Simulation summary

bond scission of adsorbed Ir(CH2CHCH2)3 that gives Ir(CH2CHCH2)2(CH2CHCH)* and H* on iridium (100) by RPBE//rev-vdW-DF2 (remark: this method puts whole depositions too far uphill) => energy of reaction with all species adsorbed separately -2.69 eV
the reaction SiOC(CF3)(CHC(CF3)(O))* → hfac* + Si* on Rh(100), hfac: hexafluoroacetylacetonate by rev-vdW-DF2 (remark: not checked against measurements) => energy of reaction with all species adsorbed separately -0.38 eV